Compound	Symmetry	System	experimental value	Functional	CBM depth below vacuum [eV]
tetragonal CuCr2O4 (copper chromium oxide)	I41/amd	(001) surface plane, outermost layer Cu, subsurface Cr2O4, from the bulk band edges	-	DFT-HSE06	3.76
orthorhombic SrNb8O14 (strontium niobium oxide)	Pbam	(100) surface plane, outermost layer 3 O (out of 4 O), subsurface O (out of 4 O), 4 Nb, SrO6, 4 Nb, 4 O and 4 O, from the bulk band edges	-	DFT-r2SCAN	5.25
Ca3SiN3F	C2/c	(021) surface, ending in half a plane of Ca2N2 over Ca, from the bulk band edges	-	DFT-HSE06	-0.19
triclinic SrCaYBiO6	P-1	(001) surface plane, outermost layer 2 O, subsurface YBi, from the bulk band edges	-	DFT-r2SCAN	3.21
Y4N2Te2Se	C2/m	(010) surface, ending in Y4N2Te2Se over Y4N2Te2Se, from the bulk band edges	-	DFT-HSE06	3.04
SrNiC2	Amm2	(100) surface, ending in half a plane of Sr over NiC2, from the bulk band edges	-	DFT-r2SCAN	2.02
triclinic K2CdCr2O8·2H2O	P-1	(001) surface plane, outermost layer H, subsurface 2 O, from the bulk band edges	-	DFT-HSE06	3.96
chalcopyrite ZnGeP2	-	(110) surface plane, outermost layer ZnGeP2, subsurface ZnGeP2, from the bulk band edges	ZnGeP2 (I-42d): electron affinity 3.58 eV	DFT-r2SCAN	3.99
orthorhombic La5Si3N9	Cmce	(110) surface plane, outermost layer a half-occupied layer of La4N4, subsurface La, from the bulk band edges	-	DFT-HSE06	-0.01
triclinic AuSeO3	P-1	(100) surface plane, outermost layer O, subsurface Se and O, from the bulk band edges	-	DFT-HSE06	4.01
baddeleyite-type NbON	P21/c	(11-1) surface plane, outermost layer O, subsurface N, from the bulk band edges	-	DFT-HSE06	4.49
hexagonal Sr3GaN3 (strontium gallium nitride)	P63/m	(10-10) surface plane, outermost layer Sr, subsurface N and Sr, from the bulk band edges	-	DFT-HSE06	1.97
hexagonal Fe(IO3)3	P63	(10-10) surface plane, outermost layer O, subsurface O, I and O, from the bulk band edges	-	DFT-r2SCAN	6.12
monoclinic Cs3SbS4·H2O	P21/c	(100) surface plane, outermost layer S, subsurface Cs, from the bulk band edges	-	r2SCAN+rVV10	2.64
monoclinic Sr3Ti2VO9 (strontium titanium vanadium oxide)	C2/m	(110) surface plane, outermost layer a half-occupied layer of O, subsurface SrTiO, from the bulk band edges	-	r2SCAN+U	4.71
orthorhombic Sr2YInS5 (strontium yttrium indium sulfide)	Cmc21	(100) surface plane, outermost layer Sr2YInS5, subsurface Sr2YInS5, from the bulk band edges	-	DFT-HSE06	2.83